{"formula": "Ba3PdAs4", "sg": "Immm", "xc": "BEEF-vdW", "volume per atom [A^3/atom]": 32}
{"formula": "R-phase BiFeO3", "case": "-1% uniaxial strain parallel to [0001]", "xc": "DFT-PBEsol", "lowest zone-centre optic mode frequency (negative when imaginary) [cm^-1]": 90.91}
{"formula": "Ta8MnMo", "sg": "P-1", "xc": "DFT-PBEsol", "remark": "without LO-TO splitting", "highest phonon wavenumber at q = 0 (without LO–TO splitting) [cm^-1]": 232}
{"formula": "Ca2Se3", "sg": "I41md", "xc": "DFT-PBEsol", "remark": "without LO-TO splitting", "highest phonon wavenumber at q = 0 (without LO–TO splitting) [cm^-1]": 225}
{"formula": "Ta2CrFe", "sg": "P4/mmm", "xc": "hybrid DFT (HSE06)", "remark": "doubtful", "elastic constant C44 [GPa]": 67.87, "Poisson's ratio (Hill)": 0.296, "aggregate compressional wave velocity V_P [km s⁻¹]": 4.449, "S-wave velocity of the polycrystalline material [km s⁻¹]": 2.392, "elastic Debye temperature θ_D [K]": 322.3}
{"formula": "Mg3ZnO4", "sg": "Pmm2", "case": "biaxially strained by -1.5% in the (001) plane", "xc": "DFT (r2SCAN)", "maximum distance from Mg to its first-shell neighbors [Å]": 2.078, "lattice strain perpendicular to the (001) planes [%]": 1.712}
{"formula": "LiInRuH6", "sg": "P312", "xc": "DFT (LDA)", "average electron effective mass [mₑ]": 0.58}
{"formula": "Sn2Ge5Si", "sg": "P3m1", "case": "-3% uniaxial strain along [0001]", "xc": "DFT (r2SCAN)", "mean transverse strain ε_trans [%]": 0.601}
{"formula": "B4PAsSb2", "sg": "Pmm2", "case": "at p = 3 GPa", "xc": "PET-OMat-S (machine-learned potential)", "average κ_L at 300 K [W/(m K)]": 149.5, "average κ_L at 300 K (isotopically pure) [W/(m K)]": 178.0}
{"formula": "Ca3N2", "sg": "P-3m1", "case": "-2.4% biaxial strain in the (10-10) plane", "measured": "unstrained Ca3N2 (α, anti-bixbyite, Ia-3): band gap 1.55 eV", "xc": "hybrid DFT (HSE06)", "calculated direct gap E_g,dir [eV]": 2.979, "E_strained − E_unstrained [meV atom⁻¹]": 2.872, "average in-plane stress (σ_xx + σ_yy)/2 (tensile > 0) [GPa]": -1.049}
{"formula": "Zr3TiP2Se4", "sg": "Pm", "xc": "rVV10", "E_f [eV/atom]": -1.3}
{"formula": "MgRuSi2O6", "sg": "C2/m", "xc": "MACE-MPA-0 (machine-learned potential)", "lowest zone-centre optic mode frequency (negative when imaginary) [cm^-1]": -78.01}